Simulation summary

| formula | space group | functional | sizes of the largest moments within atomic spheres (Fe) [μB] | sizes of the largest moments within atomic spheres (O) [μB] | sizes of the largest moments within atomic spheres (V) [μB] |
|---|---|---|---|---|---|
| V₄FeO₁₂ | P1, triclinic | HSE06 | 4.01 | 0.66 | 0.15 |